Computed values

formula, symmetry, method, theoretical bandgap energy [eV]
La₂Ag₅PtAl₄ intermetallic, "Cmmm, #65", DFT-HSE06, 0.00